Relaxed structures from a DFT study of the N vacancy at the perfect basal screw dislocation in AlN (P63mc)

They can include metastable forms and reference structures, such as a clean host or a free molecule. Learned potentials proposed many of the starting structures, and made any amorphous part.

The defect in the dipole's cell (Al288N287, charge -2, net moment 1 μB), relaxed in r2SCAN:
575
Lattice="16.2484 -14.9327 1.5532 16.1962 14.9327 -1.5536 0 0 12.4276" pbc="T T T"
N 22.726 7.152 -0.672
Al 10.131 7.747 -0.583
Al 20.937 7.75 -0.49
N 20.936 9.658 -0.46
N 20.908 4.73 -0.406
Al 11.94 5.272 -0.386
N 11.929 7.163 -0.43
N 17.318 7.183 -0.374
Al 15.524 7.767 -0.359
N 15.526 9.662 -0.351
Al 11.928 10.242 -0.428
Al 17.319 10.253 -0.352
Al 20.911 2.823 -0.29
N 15.531 4.689 -0.291
Al 17.325 5.285 -0.309
N 17.318 12.15 -0.278
N 11.926 2.18 -0.171
N 17.322 2.208 -0.155
Al 15.535 2.79 -0.151
Al 15.522 12.741 -0.245
N 21.005 -0.257 0.034
Al 25.34 0.286 -0.02
N 15.573 -0.291 0.097
Al 11.963 0.279 0.147
Al 17.37 0.307 0.056
Al 15.575 -2.19 0.248
N 3.775 2.191 0.191
Al 29.048 2.796 0.204
N 11.967 -2.804 0.347
N 10.204 -0.32 0.343
Al 21.02 -2.143 0.353
N 25.446 2.248 0.419
Al 10.18 -2.207 0.494
Al 7.441 2.777 0.526
N 10.167 -5.279 0.617
N 7.439 4.669 0.591
Al 25.442 5.242 0.607
Al 22.765 -4.687 0.665
N 22.75 -2.824 0.71
Al 6.535 -4.689 0.925
Al 23.644 7.74 0.855
N 26.392 -5.302 0.956
N 6.52 -2.784 0.958
Al 23.651 2.72 0.993
N 23.662 4.677 0.957
Al 9.225 5.257 0.959
N 9.219 7.148 0.957
Al 26.405 -2.187 1.133
N 20.016 7.19 1.082
Al 12.831 7.759 1.132
N 12.837 9.647 1.132
Al 20.023 10.242 1.111
N 28.199 -2.807 1.235
Al 4.729 -2.212 1.175
N 9.177 2.171 1.234
N 12.843 4.677 1.193
N 18.225 4.702 1.25
Al 14.634 5.277 1.249
Al 20.023 5.291 1.155
N 14.626 7.172 1.194
Al 18.223 7.768 1.171
N 18.223 9.666 1.191
Al 14.624 10.25 1.206
Al 6.48 0.311 1.309
N 20.014 2.222 1.314
N 14.635 12.144 1.296
Al 18.221 12.734 1.284
N 4.719 -0.312 1.38
N 26.502 -0.314 1.359
N 14.627 2.193 1.418
Al 12.839 2.784 1.367
Al 18.233 2.798 1.375
N 31.778 -0.293 1.46
Al 1.117 0.298 1.474
Al 28.213 0.307 1.466
N 18.3 -0.275 1.622
Al 14.664 0.293 1.631
Al 20.131 0.327 1.574
N 14.651 -12.731 1.688
Al 18.242 -12.139 1.708
N 12.881 -0.307 1.714
N 18.26 -10.242 1.847
N 14.668 -2.787 1.818
Al 18.288 -2.173 1.805
N 28.176 2.209 1.764
Al 4.682 2.797 1.787
N 12.875 -10.237 1.922
Al 14.664 -9.651 1.858
Al 20.051 -9.647 1.935
N 14.666 -7.754 1.915
Al 18.265 -7.157 1.932
N 18.27 -5.264 1.913
Al 14.67 -4.683 1.907
N 20.065 -2.767 1.909
Al 12.876 -2.205 1.87
Al 9.223 0.259 1.889
N 6.436 2.162 1.945
Al 26.383 2.807 1.95
N 20.053 -7.759 2.023
Al 12.868 -7.171 1.984
N 12.876 -5.276 1.991
Al 20.071 -4.66 1.984
N 9.238 -2.788 2.093
N 26.39 4.705 2.13
Al 6.506 5.26 2.135
N 9.245 -7.769 2.167
N 23.691 -5.302 2.237
Al 9.249 -4.694 2.185
Al 23.673 -7.186 2.256
Al 23.736 -2.199 2.262
N 23.96 -0.409 2.26
N 22.726 7.175 2.439
N 7.455 -5.277 2.451
Al 25.487 -4.713 2.505
Al 7.455 -2.203 2.499
Al 22.739 5.262 2.502
Al 10.132 7.745 2.531
N 25.516 -2.852 2.632
N 10.153 4.666 2.559
Al 20.933 7.761 2.615
N 20.935 9.664 2.647
N 3.816 -2.791 2.728
N 7.503 -0.308 2.712
N 22.687 2.178 2.677
N 20.933 4.712 2.707
Al 11.94 5.271 2.721
N 11.93 7.161 2.679
N 17.318 7.182 2.732
Al 15.524 7.767 2.748
Al 11.93 10.238 2.681
Al 29.086 -2.194 2.818
Al 10.15 2.782 2.775
Al 20.933 2.805 2.828
N 15.531 4.688 2.817
Al 17.324 5.285 2.794
N 15.526 9.661 2.758
Al 17.32 10.252 2.755
N 17.32 12.149 2.831
Al 25.513 0.25 2.941
N 11.925 2.18 2.933
N 17.318 2.205 2.947
Al 15.525 12.74 2.867
N 2.024 -0.299 3.002
N 29.121 -0.299 3.002
Al 3.805 0.301 2.984
Al 30.885 0.301 3.044
Al 15.531 2.789 2.953
Al 17.373 0.305 3.146
N 17.346 -12.736 3.239
N 15.574 -0.292 3.196
N 20.978 -0.296 3.223
Al 15.555 -12.139 3.256
Al 11.961 0.279 3.25
Al 22.755 0.322 3.32
N 3.776 2.191 3.299
Al 29.075 2.801 3.32
N 15.57 -10.241 3.396
Al 17.36 -9.647 3.406
N 17.365 -2.775 3.368
Al 15.575 -2.191 3.351
N 10.202 -0.319 3.448
N 20.958 -10.241 3.488
Al 11.973 -9.649 3.506
N 17.362 -7.752 3.476
N 11.965 -7.749 3.547
Al 15.568 -7.162 3.467
N 15.573 -5.268 3.461
Al 17.37 -4.67 3.454
N 11.967 -2.803 3.451
Al 20.989 -2.192 3.467
N 25.441 2.198 3.497
Al 20.964 -7.166 3.592
N 20.969 -5.275 3.563
Al 11.966 -4.697 3.551
Al 10.18 -2.205 3.599
Al 7.441 2.777 3.634
Al 10.16 -7.18 3.7
N 10.169 -5.275 3.723
N 7.439 4.668 3.698
Al 25.454 5.276 3.712
N 22.754 -7.78 3.782
Al 22.769 -4.682 3.759
N 22.753 -2.806 3.769
Al 6.535 -4.685 4.029
Al 23.645 7.762 3.964
N 26.394 -5.304 4.081
N 6.52 -2.782 4.064
Al 23.679 2.793 4.1
N 23.667 4.7 4.052
Al 9.224 5.258 4.068
N 9.215 7.15 4.066
Al 26.406 -2.202 4.226
N 20.014 7.191 4.183
Al 12.829 7.762 4.241
N 12.835 9.651 4.244
Al 20.021 10.248 4.218
N 28.198 -2.808 4.346
Al 4.729 -2.21 4.281
N 9.177 2.171 4.341
N 12.84 4.679 4.301
Al 20.02 5.292 4.255
N 14.624 7.174 4.301
Al 18.221 7.77 4.277
N 18.223 9.667 4.299
Al 14.622 10.252 4.314
Al 6.48 0.312 4.416
N 19.996 2.214 4.418
N 18.222 4.704 4.354
Al 14.63 5.279 4.354
N 14.628 12.146 4.405
Al 18.219 12.735 4.392
N 4.718 -0.311 4.488
N 26.471 -0.323 4.465
N 14.62 2.193 4.52
Al 12.834 2.785 4.473
Al 18.218 2.801 4.477
N 31.786 -0.295 4.579
Al 1.121 0.299 4.587
Al 28.202 0.299 4.578
N 18.254 -0.286 4.734
Al 14.655 0.292 4.729
Al 20.046 0.318 4.712
N 14.67 -12.731 4.801
Al 18.243 -12.138 4.815
N 12.875 -0.308 4.817
N 14.667 -2.788 4.921
Al 18.268 -2.185 4.915
N 28.173 2.205 4.862
Al 4.682 2.799 4.894
N 12.887 -10.234 5.034
N 18.261 -10.241 4.953
Al 14.673 -9.648 4.967
Al 20.052 -9.645 5.041
N 14.669 -7.751 5.022
Al 18.263 -7.159 5.038
N 18.265 -5.267 5.019
Al 14.67 -4.683 5.013
N 20.049 -2.78 5.021
Al 12.874 -2.204 4.974
Al 9.223 0.259 4.996
Al 26.382 2.799 5.034
N 20.053 -7.756 5.129
Al 12.871 -7.168 5.092
N 12.876 -5.273 5.099
Al 20.064 -4.671 5.096
N 23.751 -0.293 5.133
N 6.436 2.163 5.053
N 9.239 -2.784 5.199
N 26.389 4.699 5.223
Al 6.506 5.263 5.242
N 9.245 -7.75 5.275
N 23.682 -5.287 5.34
Al 9.252 -4.687 5.291
Al 23.683 -2.169 5.316
Al 23.671 -7.178 5.362
N 22.721 7.189 5.539
N 7.457 -5.263 5.559
Al 25.47 -4.683 5.609
Al 7.455 -2.202 5.606
Al 22.727 5.286 5.604
Al 10.126 7.759 5.635
N 25.464 -2.793 5.728
N 22.66 2.209 5.741
N 10.152 4.667 5.667
Al 20.928 7.769 5.719
N 3.816 -2.787 5.836
N 7.504 -0.307 5.819
N 20.923 4.725 5.81
Al 11.937 5.276 5.829
N 11.924 7.169 5.786
N 17.314 7.187 5.837
N 20.933 9.67 5.752
Al 11.92 10.249 5.788
Al 29.08 -2.191 5.929
Al 10.15 2.783 5.884
Al 20.905 2.821 5.929
N 15.524 4.692 5.921
Al 17.316 5.29 5.898
Al 15.52 7.77 5.855
N 15.523 9.665 5.867
Al 17.317 10.255 5.862
N 17.314 12.151 5.938
Al 25.42 0.272 5.987
N 11.925 2.18 6.042
N 17.297 2.207 6.047
Al 15.518 12.743 5.976
N 2.024 -0.299 6.114
N 29.104 -0.297 6.115
Al 3.805 0.302 6.093
Al 15.516 2.794 6.056
Al 30.874 0.301 6.154
N 17.351 -12.736 6.349
N 15.545 -0.296 6.3
N 20.924 -0.285 6.323
Al 17.326 0.307 6.25
Al 15.563 -12.138 6.369
Al 11.962 0.279 6.358
Al 22.687 0.358 6.434
N 3.776 2.192 6.407
Al 29.069 2.8 6.424
N 15.574 -10.24 6.506
Al 17.363 -9.647 6.515
N 17.353 -2.784 6.475
Al 15.566 -2.193 6.458
N 20.958 -10.239 6.596
Al 11.975 -9.647 6.61
N 17.362 -7.753 6.584
Al 15.568 -7.163 6.576
N 15.569 -5.269 6.57
Al 17.365 -4.676 6.562
N 11.969 -2.8 6.559
Al 20.958 -2.186 6.581
N 10.202 -0.318 6.556
N 25.402 2.21 6.561
N 11.964 -7.747 6.654
Al 20.964 -7.167 6.7
N 20.966 -5.277 6.67
Al 11.968 -4.693 6.659
Al 10.181 -2.205 6.707
Al 7.441 2.778 6.741
Al 10.164 -7.166 6.809
N 10.171 -5.266 6.83
N 22.735 -2.781 6.843
N 7.439 4.67 6.805
Al 25.454 5.29 6.808
N 22.753 -7.777 6.887
Al 22.759 -4.668 6.86
Al 6.534 -4.681 7.138
N 23.667 4.735 7.134
Al 23.641 7.757 7.075
N 26.381 -5.282 7.18
N 6.52 -2.779 7.172
Al 23.649 2.844 7.162
Al 9.223 5.263 7.173
N 9.212 7.157 7.17
Al 26.382 -2.17 7.331
N 20.009 7.202 7.286
Al 12.825 7.768 7.348
N 12.827 9.659 7.348
Al 20.02 10.247 7.326
N 28.174 -2.794 7.449
Al 4.729 -2.209 7.389
N 9.177 2.171 7.449
N 12.839 4.68 7.407
Al 20.006 5.308 7.358
N 14.621 7.178 7.408
Al 18.216 7.775 7.383
N 18.221 9.67 7.405
Al 14.615 10.257 7.422
N 26.401 -0.289 7.538
Al 6.481 0.312 7.523
N 19.954 2.225 7.504
N 18.209 4.712 7.456
Al 14.628 5.282 7.463
N 14.613 12.152 7.511
Al 18.219 12.736 7.498
N 4.72 -0.311 7.595
N 14.62 2.194 7.632
Al 12.834 2.786 7.582
Al 18.189 2.812 7.577
N 31.773 -0.293 7.69
Al 1.113 0.299 7.696
Al 28.154 0.303 7.676
N 18.196 -0.292 7.822
Al 14.653 0.293 7.844
Al 19.962 0.33 7.789
N 14.665 -12.731 7.906
Al 18.244 -12.138 7.926
N 12.874 -0.307 7.928
N 14.666 -2.788 8.033
Al 18.257 -2.188 8.022
N 28.154 2.208 7.956
Al 4.683 2.798 8.002
N 12.885 -10.235 8.139
N 18.261 -10.24 8.063
Al 14.672 -9.649 8.075
N 14.668 -7.752 8.13
Al 18.261 -7.161 8.147
N 18.26 -5.271 8.128
Al 14.669 -4.683 8.122
N 20.036 -2.796 8.125
Al 12.874 -2.203 8.085
N 23.7 -0.28 8.091
Al 9.225 0.259 8.105
Al 26.366 2.808 8.114
Al 20.052 -9.644 8.15
N 20.053 -7.755 8.238
Al 12.87 -7.169 8.201
N 12.875 -5.274 8.207
Al 20.06 -4.678 8.205
N 6.436 2.163 8.16
N 9.239 -2.785 8.307
N 26.381 4.705 8.313
Al 6.506 5.264 8.347
N 9.247 -7.741 8.375
N 23.675 -5.277 8.44
Al 9.251 -4.689 8.401
Al 23.659 -2.16 8.412
Al 23.668 -7.17 8.467
N 22.72 7.175 8.647
N 7.455 -5.266 8.667
Al 25.46 -4.668 8.714
Al 7.456 -2.203 8.714
N 22.615 2.305 8.712
Al 22.724 5.257 8.719
Al 10.124 7.762 8.739
N 25.444 -2.776 8.825
N 10.152 4.668 8.772
Al 20.929 7.761 8.828
N 3.815 -2.787 8.942
N 7.505 -0.307 8.927
N 20.899 4.749 8.91
Al 11.937 5.277 8.936
N 11.922 7.169 8.892
N 17.315 7.189 8.946
N 20.933 9.665 8.859
Al 11.913 10.256 8.895
Al 29.059 -2.184 9.036
Al 10.15 2.784 8.991
Al 20.872 2.858 9.001
N 15.526 4.692 9.029
Al 17.318 5.292 9.009
Al 15.521 7.771 8.961
N 15.523 9.666 8.97
Al 17.317 10.255 8.969
N 17.315 12.151 9.042
Al 25.346 0.327 9.104
Al 15.519 12.743 9.077
N 2.024 -0.299 9.218
N 29.06 -0.29 9.218
Al 3.805 0.301 9.199
N 11.926 2.181 9.151
N 17.305 2.207 9.163
Al 15.522 2.793 9.169
N 20.819 -0.302 9.326
Al 30.845 0.299 9.261
Al 22.558 0.446 9.342
N 15.551 -0.295 9.416
Al 17.339 0.305 9.373
N 17.345 -12.736 9.457
Al 15.554 -12.141 9.478
Al 11.962 0.279 9.469
N 3.775 2.191 9.513
Al 29.043 2.788 9.533
N 15.57 -10.242 9.615
Al 17.36 -9.648 9.624
N 17.357 -2.779 9.591
Al 15.568 -2.192 9.57
N 25.414 2.236 9.638
N 20.958 -10.24 9.703
Al 11.969 -9.651 9.717
N 17.361 -7.754 9.694
Al 15.567 -7.164 9.685
N 15.569 -5.269 9.679
Al 17.366 -4.673 9.673
N 11.968 -2.803 9.668
Al 20.962 -2.173 9.677
N 10.203 -0.319 9.665
N 11.963 -7.75 9.761
Al 20.964 -7.163 9.81
N 20.967 -5.273 9.781
Al 11.966 -4.697 9.768
Al 10.18 -2.206 9.816
Al 7.441 2.777 9.847
Al 10.16 -7.177 9.92
N 10.169 -5.273 9.94
N 22.744 -2.771 9.95
N 7.438 4.669 9.911
Al 25.432 5.248 9.916
N 22.753 -7.776 9.992
Al 22.762 -4.656 9.97
Al 6.534 -4.686 10.247
N 23.653 4.668 10.24
Al 23.64 7.742 10.182
N 26.375 -5.279 10.28
N 6.52 -2.782 10.279
Al 23.616 2.695 10.262
Al 9.223 5.261 10.278
N 9.212 7.154 10.274
Al 26.347 -2.167 10.446
N 20.01 7.201 10.399
N 12.832 9.655 10.447
Al 20.022 10.241 10.434
Al 4.729 -2.211 10.496
N 12.842 4.679 10.513
Al 20.01 5.306 10.476
N 14.624 7.176 10.515
Al 12.828 7.765 10.451
Al 18.219 7.774 10.493
N 18.221 9.67 10.512
Al 14.62 10.254 10.526
N 28.157 -2.785 10.558
Al 6.481 0.311 10.63
N 9.177 2.171 10.555
N 19.997 2.227 10.613
N 18.215 4.707 10.565
Al 14.632 5.28 10.571
N 14.624 12.148 10.613
Al 18.22 12.734 10.604
N 4.72 -0.312 10.701
N 26.306 -0.292 10.658
N 14.625 2.194 10.743
Al 12.838 2.785 10.689
Al 18.219 2.804 10.689
N 31.774 -0.293 10.783
Al 1.113 0.298 10.797
Al 28.096 0.291 10.791
N 18.246 -0.282 10.944
Al 20.048 0.323 10.904
N 14.647 -12.733 11.013
Al 18.242 -12.139 11.032
N 12.879 -0.308 11.038
Al 14.66 0.293 10.957
N 14.667 -2.787 11.143
Al 18.276 -2.179 11.133
N 28.131 2.196 11.073
Al 4.683 2.797 11.108
N 12.874 -10.243 11.246
N 18.261 -10.242 11.17
Al 14.663 -9.654 11.182
N 14.665 -7.755 11.238
N 18.267 -5.265 11.236
Al 14.669 -4.683 11.23
N 20.058 -2.775 11.242
Al 12.875 -2.204 11.193
Al 9.224 0.259 11.211
Al 26.334 2.779 11.247
Al 20.051 -9.646 11.256
N 20.053 -7.758 11.343
Al 12.868 -7.172 11.308
Al 18.264 -7.158 11.254
N 12.875 -5.276 11.314
Al 20.068 -4.664 11.316
N 6.436 2.162 11.267
N 9.238 -2.788 11.415
N 26.371 4.687 11.429
N 9.241 -7.765 11.483
N 23.674 -5.281 11.549
Al 9.248 -4.694 11.508
Al 6.506 5.261 11.454
Al 23.668 -7.173 11.573
Al 23.657 -2.138 11.626
N 7.454 -5.275 11.774
Al 25.463 -4.68 11.827
Al 7.455 -2.204 11.821
Al 22.848 0.343 11.83
Al 22.737 5.215 11.823
N 22.665 2.322 11.937
N 10.154 4.667 11.878
N 3.816 -2.791 12.049
N 25.462 -2.8 11.959
N 7.504 -0.308 12.034
Al 29.073 -2.188 12.135
Al 10.151 2.783 12.096
N 2.023 -0.3 12.322
N 29.089 -0.294 12.298
Al 3.805 0.3 12.304
Al 30.862 0.301 12.352
N 17.342 -12.737 12.561
Al 15.55 -12.14 12.579
N 15.569 -10.242 12.719
Al 17.359 -9.647 12.729
N 17.364 -2.774 12.697
N 20.958 -10.241 12.809
Al 11.955 -9.658 12.822
N 17.362 -7.753 12.799
Al 15.568 -7.164 12.79
N 15.573 -5.268 12.784
Al 17.37 -4.669 12.779
N 11.959 -7.755 12.867
Al 20.962 -7.169 12.915
N 20.967 -5.283 12.886
Al 11.964 -4.699 12.874
Al 10.155 -7.187 13.023
N 22.754 -7.779 13.1
